According to LAK, rhombohedral copper aluminum ditelluride in R3m, #160 has a density of states within about 0.2 eV of the Fermi level of 0.064 states/eV per atom. At the revM11 level, orthorhombic C4H6N2S2Sn in Pmmn, #59 (under an applied pressure of 1 GPa) shows a calculated smallest direct gap of 10.34 eV. According to r²SCAN, orthorhombic Hg8SeTe7 in Pmm2, #25 has a longest distance from Te to its first shell of neighbours of 2.858 Å. At the HSE level, monoclinic Cd4SnSiO8 in P2/m, #10 (remark: doubtful) shows a hole mass (harmonic mean over directions) of 4.822 m_e. According to r²SCAN, tetragonal Ba2Ni2Pd2Sb3 in I-4m2, #119 has a volume of 24.5 Å³/atom. At the r²SCAN level, tetragonal Ir2AgZn5 in I4/mmm, #139 (ε_[100] = -0.5%, uniaxial) shows a lattice constant c of 7.428 Å, a density of 12.12 g/cm³, a mean distance to the nearest neighbour of 2.688 Å, a shortest distance from Ir to its first shell of neighbours of 2.688 Å, a longest distance from Ir to its first shell of neighbours of 2.756 Å and a mean transverse strain of 0.162 %. At the r²SCAN level, silver shows a transverse speed of sound in a polycrystal of 1.688 km/s and an elastic Debye temperature of 219.0 K. Measurements on Ag (Fm-3m) find a transverse speed of sound of 1.69 km/s (fcc) and a Debye temperature of 215 K (representative value). At the HSE level, tetragonal MnFe4Al3 in P4/mmm, #123 (remark: doubtful: it relaxed to a cell whose proportions differ from the given one's by over 8%) shows a volume of 13.8 Å³/atom. According to SevenNet-l3i5 (machine-learned potential), rhombohedral Cd7ZnS7Se in R3m, #160 has an elastic constant C44 of 13.55 GPa, a Poisson's ratio (Hill average) of 0.366, a longitudinal speed of sound in a polycrystal of 4.012 km/s, a transverse speed of sound in a polycrystal of 1.844 km/s and an elastic Debye temperature of 209.1 K. At the HSE level, trigonal GeSi10C5 in P3m1, #156 (under an applied pressure of 16 GPa) shows a calculated band gap of 0.00 eV. At the HSE level, orthorhombic PtPd2Al in Fmmm, #69 shows a calculated band gap of 0.00 eV. According to r²SCAN+D3(BJ), monoclinic SnSSe in P2, #3 has an energy of formation of -0.41 eV/atom. According to GGA-PBEsol, Ta2Co2GeSi in Pmc21 has a density of states within about 0.4 eV of the Fermi level of 0.492 states/eV per atom. According to GGA-PBEsol, Ti2Al3Pt3 in R-3m has a calculated band gap of 0.00 eV. At the SevenNet-l3i5 (machine-learned potential) level, tetragonal La2Y4Li5Au in I4/mmm, #139 shows a volume of 26.3 Å³/atom. At the GGA-PBEsol level, Y3Rh2ZnAu2 in Ama2 shows a density of states within about 0.4 eV of the Fermi level of 0.604 states/eV per atom. According to GGA-PBEsol, hexagonal CrCoGe in P63/mmc, #194 has a density of states within about 0.2 eV of the Fermi level of 1.039 states/eV per atom, a spin polarisation near the Fermi level of 25.52 %, a largest spin moment on one atom of 1.643 μB, a magnetocrystalline anisotropy (positive for an easy axis) of -0.009 meV/atom, a magnetocrystalline anisotropy per volume (positive for an easy axis) of -0.120 MJ/m³ and an orbital moment of the most magnetic element of -0.008 μB. At the r²SCAN level, Y2AsP in P4/mmm shows a density of states within about 0.2 eV of the Fermi level of 0.064 states/eV per atom. At the r²SCAN+rVV10 level, orthorhombic HfSnMgN in Cmcm, #63 shows a volume of 20.7 Å³/atom. According to r²SCAN, NiGaSn2O6 in R3 has a density of 6.709 g/cm³, a mean distance to the nearest neighbour of 2.031 Å, a lattice constant a of 5.285 Å, a lattice constant c of 14.18 Å and a mean distance from the Sn site to its 6 nearest neighbours of 2.136 Å. According to HSE, trigonal K2TiN2 in P-3m1, #164 has a volume of 18.5 Å³/atom. According to r²SCAN, tetragonal dimanganese nitride in P42/mnm, #136 has a density of states within about 0.2 eV of the Fermi level of 0.579 states/eV per atom, a spin polarisation near the Fermi level of 21.26 % and a largest spin moment on one atom of 2.985 μB. In the lab, Mn2N (orthorhombic, Pbcn) shows an ordered moment of 1.6 μB (for Mn, 120 K). According to LAK, cubic CaCu in Pm-3m, #221 has an energy of formation of -0.01 eV/atom. At the r²SCAN level, hexagonal TiZnAl in P63/mmc, #194 (under uniaxial strain of +2% in the [1-100] direction, other dimensions fixed) shows a mean distance to the nearest neighbour of 2.604 Å, a shortest distance from Zn to its first shell of neighbours of 2.473 Å and a longest distance from Zn to its first shell of neighbours of 2.492 Å.